First-principles data

Q: What does PBEsol+DMFT give for Ru2Pt (P-3m1) (at p = 20 GPa)?
A: The largest paramagnetic-state d-shell local moment at long times is 0.989 μ_B and the largest instantaneous d-electron local moment is 1.806 μ_B.

Task: estimate the r²SCAN result for Pr2O2S (P-3m1) (under biaxial strain of +1.5% in the (11-20) plane, other dimensions fixed).
Answer: total magnetic moment per atom 0.80 μB per atom

Task: estimate the r²SCAN result for VSi2C3 (Cm).
Answer: E_form -0.10 eV per atom

Q: What does PBEsol give for CoGaGe (P4/nmm)?
A: The total magnetic moment per atom is 0.16 μB per atom.

Q: What does HSE06 give for LaYPt4Ni6 (Immm) (ferromagnetic order)?
A: The density of states N(E) averaged over approximately E_F ± 0.4 eV is 0.315 states/eV per atom, the spin polarisation in the vicinity of the Fermi level is -23.35 % and the maximum site-projected spin moment is 0.964 μ_B.

Task: estimate the AM05 result for MgCdTe2 (P-4m2).
Answer: incompressibility 37 GPa

Q: What does r²SCAN give for Ni2Se (Cmcm) (ε_[001] = +1%, uniaxial)?
A: The density of states N(E) averaged over approximately E_F ± 0.2 eV is 1.045 states/eV per atom.

Q: What does rSCAN give for Pb2AgCuS2F2 (P-4m2) (remark: doubtful: it includes the strain energy of another functional's geometry)?
A: The E_form is -1.15 eV per atom.

Task: estimate the HSE06 result for In2Ga2BAs5 (R3m) (remark: doubtful: it includes the strain energy of another functional's geometry).
Answer: E_form -0.15 eV per atom

Q: What does PBEsol give for MnCu3Zn4 (P4/mmm) (+0.75% equibiaxial strain in (100))?
A: The mean atomic volume is 12.5 Å³ per atom.

Q: What does M06 give for RbZnSeH (R-3m)?
A: The calculated electronic band gap is 3.51 eV.

Task: estimate the SCAN result for MgLi2SiS4 (I-42m) (on the lattice of MgLi2SiSe4).
Answer: calculated smallest direct gap 3.369 eV